HfTiO4 (space group Pmc21), (110) surface, 7.1 Å film / DFT-PBE / electron affinity (EA): 4.07 eV
ordered In₀.₅Ga₀.₅Sb (space group No. 156), (112̄0) facet, 6.7 Å film / DFT-PBE / electron affinity (EA): 4.21 eV
corundum-type gallia, (0001) facet, 6.8 Å film / PBEsol+D3(BJ) / electron affinity (EA): 4.48 eV [lab value: Ga2O3 (C2/m): electron affinity 4 eV (approximate)]
Si4C (space group R3m), (11-20) surface, 3.5 Å film / DFT-PBEsol / electron affinity (EA): 4.50 eV
LiSnSb (space group No. 36), (100) facet, 6.4 Å film / DFT-PBE / electron affinity (EA): 3.46 eV
CdHgZnTe₃ (space group No. 44), (010) facet, 6.7 Å film / DFT-PBEsol / electron affinity (EA): 3.83 eV
In₂AlSbAs₂ (space group No. 156), (112̄0) facet, 4.4 Å film / DFT-PBE / electron affinity (EA): 3.66 eV
Ga₃As₂Bi (space group No. 119), (100) facet, 4.2 Å film / PBEsol+D3(BJ) / electron affinity (EA): 3.71 eV
delta-gallium(II) selenide (space group No. 186), 2D form, 1 layer / DFT (LDA) / electron affinity (EA): 4.22 eV [lab value: GaSe (phase not stated): electron affinity 3.35 eV]
SnSSe (space group C2/m), sheet, 3 layers / HSE06@PBE / electron affinity (EA): 5.07 eV
GaAs (gallium(III) arsenide), (110) facet, 10.2 Å film / DFT (LDA) / electron affinity (EA): 4.40 eV [lab value: electron affinity 4.07 eV (single crystal, (110) face, photoelectric threshold minus gap)]
SnSi5 (space group Imm2), (010) surface, 11.9 Å film, hydrogen-capped / PW91 / electron affinity (EA): 3.75 eV